Computed values

Compound, Symmetry, Theory, Result
orthorhombic Ti3Mo3Ga2, "Pmm2, #25", r²SCAN, "plasma frequency 2.61 eV; rms Fermi velocity ⟨v_F²⟩^(1/2) 1.85 ×10⁵ m/s; product of resistivity and mean free path 15.2 ×10⁻¹⁶ Ω m²; ω_p,min 2.27 eV; highest plasma frequency ω_p in any direction 2.78 eV; ρλ along the most favorable axis 13.3 ×10⁻¹⁶ Ω m²"
orthorhombic Ca2Pt3In5, "Cmc21, #36", r²SCAN, "plasma frequency 3.54 eV; rms Fermi velocity ⟨v_F²⟩^(1/2) 4.74 ×10⁵ m/s; product of resistivity and mean free path 20.2 ×10⁻¹⁶ Ω m²; ω_p,min 2.40 eV; highest plasma frequency ω_p in any direction 4.60 eV; ρλ along the most favorable axis 12.5 ×10⁻¹⁶ Ω m²"
monoclinic CaPt2InSn, "P21/m, #11", r²SCAN, "plasma frequency 4.41 eV; rms Fermi velocity ⟨v_F²⟩^(1/2) 6.23 ×10⁵ m/s; product of resistivity and mean free path 16.7 ×10⁻¹⁶ Ω m²; ω_p,min 3.60 eV; highest plasma frequency ω_p in any direction 5.22 eV; ρλ along the most favorable axis 12.1 ×10⁻¹⁶ Ω m²"
tetragonal BaPt2Zn2, "I4/mmm, #139", r²SCAN, "plasma frequency 4.23 eV; rms Fermi velocity ⟨v_F²⟩^(1/2) 6.50 ×10⁵ m/s; product of resistivity and mean free path 19.3 ×10⁻¹⁶ Ω m²; ω_p,min 3.85 eV; highest plasma frequency ω_p in any direction 4.40 eV; ρλ along the most favorable axis 18.2 ×10⁻¹⁶ Ω m²"
SrAlSi, P63/mmc, r²SCAN, "plasma frequency 3.67 eV; rms Fermi velocity ⟨v_F²⟩^(1/2) 5.63 ×10⁵ m/s; product of resistivity and mean free path 21.2 ×10⁻¹⁶ Ω m²; ω_p,min 2.63 eV; highest plasma frequency ω_p in any direction 4.09 eV; ρλ along the most favorable axis 17.1 ×10⁻¹⁶ Ω m²"
tetragonal Mo5Sb4, "I4/m, #87", r²SCAN, "plasma frequency 2.74 eV; rms Fermi velocity ⟨v_F²⟩^(1/2) 3.25 ×10⁵ m/s; product of resistivity and mean free path 22.2 ×10⁻¹⁶ Ω m²; ω_p,min 2.21 eV; highest plasma frequency ω_p in any direction 3.57 eV; ρλ along the most favorable axis 13.4 ×10⁻¹⁶ Ω m²"
monoclinic Ti2Pd8Au, "C2/m, #12", r²SCAN, "plasma frequency 3.46 eV; rms Fermi velocity ⟨v_F²⟩^(1/2) 3.47 ×10⁵ m/s; product of resistivity and mean free path 15.6 ×10⁻¹⁶ Ω m²; ω_p,min 3.31 eV; highest plasma frequency ω_p in any direction 3.54 eV; ρλ along the most favorable axis 13.9 ×10⁻¹⁶ Ω m²"
CaIn3, I4/mmm, r²SCAN, "plasma frequency 6.89 eV; rms Fermi velocity ⟨v_F²⟩^(1/2) 9.93 ×10⁵ m/s; product of resistivity and mean free path 11.0 ×10⁻¹⁶ Ω m²; ω_p,min 6.55 eV; highest plasma frequency ω_p in any direction 7.52 eV; ρλ along the most favorable axis 9.30 ×10⁻¹⁶ Ω m²"
trigonal Ti4Sn2CO, "P-3m1, #164", r²SCAN, "plasma frequency 4.58 eV; rms Fermi velocity ⟨v_F²⟩^(1/2) 4.44 ×10⁵ m/s; product of resistivity and mean free path 11.2 ×10⁻¹⁶ Ω m²; ω_p,min 2.85 eV; highest plasma frequency ω_p in any direction 5.24 eV; ρλ along the most favorable axis 8.49 ×10⁻¹⁶ Ω m²"
Mg2TaPd9, P4/mmm, r²SCAN, "plasma frequency 3.98 eV; rms Fermi velocity ⟨v_F²⟩^(1/2) 3.93 ×10⁵ m/s; product of resistivity and mean free path 14.4 ×10⁻¹⁶ Ω m²; ω_p,min 2.86 eV; highest plasma frequency ω_p in any direction 4.43 eV; ρλ along the most favorable axis 12.4 ×10⁻¹⁶ Ω m²"
Sc2Pt3Zn2, C2/m, r²SCAN, "plasma frequency 4.28 eV; rms Fermi velocity ⟨v_F²⟩^(1/2) 5.25 ×10⁵ m/s; product of resistivity and mean free path 15.9 ×10⁻¹⁶ Ω m²; ω_p,min 3.65 eV; highest plasma frequency ω_p in any direction 5.05 eV; ρλ along the most favorable axis 12.7 ×10⁻¹⁶ Ω m²"
orthorhombic Y6MgRu5, "Immm, #71", r²SCAN, "plasma frequency 4.10 eV; rms Fermi velocity ⟨v_F²⟩^(1/2) 4.84 ×10⁵ m/s; product of resistivity and mean free path 15.1 ×10⁻¹⁶ Ω m²; ω_p,min 3.85 eV; highest plasma frequency ω_p in any direction 4.24 eV; ρλ along the most favorable axis 13.6 ×10⁻¹⁶ Ω m²"
hexagonal Ba4SrGa5Sn, "P-6m2, #187", r²SCAN, "plasma frequency 2.50 eV; rms Fermi velocity ⟨v_F²⟩^(1/2) 5.34 ×10⁵ m/s; product of resistivity and mean free path 47.3 ×10⁻¹⁶ Ω m²; ω_p,min 1.87 eV; highest plasma frequency ω_p in any direction 2.76 eV; ρλ along the most favorable axis 43.3 ×10⁻¹⁶ Ω m²"
Sc5Mg6Zr, Cmmm, r²SCAN, "plasma frequency 2.67 eV; rms Fermi velocity ⟨v_F²⟩^(1/2) 2.67 ×10⁵ m/s; product of resistivity and mean free path 20.4 ×10⁻¹⁶ Ω m²; ω_p,min 2.37 eV; highest plasma frequency ω_p in any direction 2.91 eV; ρλ along the most favorable axis 17.7 ×10⁻¹⁶ Ω m²"
LaAuGa3, Cmcm, r²SCAN, "plasma frequency 5.19 eV; rms Fermi velocity ⟨v_F²⟩^(1/2) 7.75 ×10⁵ m/s; product of resistivity and mean free path 14.9 ×10⁻¹⁶ Ω m²; ω_p,min 4.62 eV; highest plasma frequency ω_p in any direction 5.49 eV; ρλ along the most favorable axis 13.7 ×10⁻¹⁶ Ω m²"
monoclinic Ho2RhGe2, "C2/m, #12", r²SCAN, "plasma frequency 2.87 eV; rms Fermi velocity ⟨v_F²⟩^(1/2) 4.02 ×10⁵ m/s; product of resistivity and mean free path 26.3 ×10⁻¹⁶ Ω m²; ω_p,min 2.28 eV; highest plasma frequency ω_p in any direction 3.51 eV; ρλ along the most favorable axis 20.4 ×10⁻¹⁶ Ω m²"
monoclinic WSb2S, "C2/m, #12", r²SCAN, "plasma frequency 3.50 eV; rms Fermi velocity ⟨v_F²⟩^(1/2) 8.64 ×10⁵ m/s; product of resistivity and mean free path 37.0 ×10⁻¹⁶ Ω m²; ω_p,min 0.79 eV; highest plasma frequency ω_p in any direction 5.75 eV; ρλ along the most favorable axis 14.4 ×10⁻¹⁶ Ω m²"
orthorhombic Cu3Sn, "Cmcm, #63", r²SCAN, "plasma frequency 6.43 eV; rms Fermi velocity ⟨v_F²⟩^(1/2) 9.53 ×10⁵ m/s; product of resistivity and mean free path 11.8 ×10⁻¹⁶ Ω m²; ω_p,min 5.76 eV; highest plasma frequency ω_p in any direction 7.06 eV; ρλ along the most favorable axis 10.0 ×10⁻¹⁶ Ω m²"
tetragonal LaIr2Ge2, "I4/mmm, #139", r²SCAN, "plasma frequency 4.08 eV; rms Fermi velocity ⟨v_F²⟩^(1/2) 6.30 ×10⁵ m/s; product of resistivity and mean free path 19.1 ×10⁻¹⁶ Ω m²; ω_p,min 3.10 eV; highest plasma frequency ω_p in any direction 5.53 eV; ρλ along the most favorable axis 10.9 ×10⁻¹⁶ Ω m²"
Ba3Rh2Zn, P21/c, r²SCAN, "plasma frequency 1.31 eV; rms Fermi velocity ⟨v_F²⟩^(1/2) 2.61 ×10⁵ m/s; product of resistivity and mean free path 80.9 ×10⁻¹⁶ Ω m²; ω_p,min 1.05 eV; highest plasma frequency ω_p in any direction 1.65 eV; ρλ along the most favorable axis 52.1 ×10⁻¹⁶ Ω m²"
orthorhombic Mg7Ag5In, "Imm2, #44", r²SCAN, "plasma frequency 4.27 eV; rms Fermi velocity ⟨v_F²⟩^(1/2) 7.65 ×10⁵ m/s; product of resistivity and mean free path 22.3 ×10⁻¹⁶ Ω m²; ω_p,min 3.96 eV; highest plasma frequency ω_p in any direction 4.65 eV; ρλ along the most favorable axis 19.3 ×10⁻¹⁶ Ω m²"
Ca5B3N6, Im-3m, r²SCAN, plasma frequency 1.94 eV; rms Fermi velocity ⟨v_F²⟩^(1/2) 2.23 ×10⁵ m/s; product of resistivity and mean free path 32.6 ×10⁻¹⁶ Ω m²
Zr2Be17, R-3m, r²SCAN, "plasma frequency 4.12 eV; rms Fermi velocity ⟨v_F²⟩^(1/2) 6.11 ×10⁵ m/s; product of resistivity and mean free path 18.7 ×10⁻¹⁶ Ω m²; ω_p,min 4.10 eV; highest plasma frequency ω_p in any direction 4.16 eV; ρλ along the most favorable axis 18.3 ×10⁻¹⁶ Ω m²"
rhombohedral Sr3P, "R-3m, #166", r2SCAN+rVV10, "plasma frequency 1.78 eV; rms Fermi velocity ⟨v_F²⟩^(1/2) 3.41 ×10⁵ m/s; product of resistivity and mean free path 55.7 ×10⁻¹⁶ Ω m²; ω_p,min 1.21 eV; highest plasma frequency ω_p in any direction 2.01 eV; ρλ along the most favorable axis 43.8 ×10⁻¹⁶ Ω m²"